Q: What does LAK on r2SCAN geometries give for a Zn atom (bonded to 4 O; 3.63 Å from the defect) at interstitial H (charge -1; as H on metal; nearest metals Zn at 1.6 Å, Zn at 1.7 Å, Zn at 2.4 Å, Zn at 2.5 Å and In at 3.1 Å) in amorphous In-Zn-O with In:Zn = 1:5 (remark: such values missed their lab check; a learned potential made the glass; usually not the lowest form at this charge)?
A: The ⁶⁷Zn quadrupolar coupling constant C_Q is -17.1 MHz.

Task: estimate the HSE06 on r2SCAN geometries result for a Zn atom (bonded to 4 O; 3.55 Å from the defect) at interstitial H (charge -1; as a hydroxyl; nearest metals Zn at 2.3 Å, Zn at 2.4 Å, Zn at 2.4 Å, In at 2.7 Å and Zn at 2.8 Å) in amorphous In-Zn-O with In:Zn = 1:3 (remark: such values missed their lab check; a learned potential made the glass; it may ionize in a larger cell; metals trap two of the electrons, and in HSE06 such forms are almost never as stable as charge +1; includes a lasting rearrangement of the glass).
Answer: ⁶⁷Zn quadrupolar coupling constant C_Q -23.0 MHz

Task: estimate the LAK on r2SCAN geometries result for a Zn atom (bonded to 4 O at 1.84 to 2.14 Å) in amorphous Ga-Zn-O with Ga:Zn = 1:2 (non-defective cell, melt-quench realization 7) (remark: such values missed their lab check; a learned potential made the glass; the sign means little, as η is near 1).
Answer: ⁶⁷Zn quadrupolar coupling constant C_Q 26.8 MHz

Q: What does LAK on r2SCAN geometries give for a Zn atom (bonded to 4 O; to 5 O without the defect; 2.54 Å from the defect) at an O vacancy (charge +2; the missing O was bonded to 4 Zn; nearest metals Zn at 2.1 Å, Zn at 2.4 Å, Zn at 2.5 Å, Zn at 2.5 Å and Zn at 3.0 Å) in amorphous Ga-Zn-O with Ga:Zn = 1:5 (remark: such values missed their lab check; a learned potential made the glass)?
A: The ⁶⁷Zn quadrupolar coupling constant C_Q is -7.9 MHz.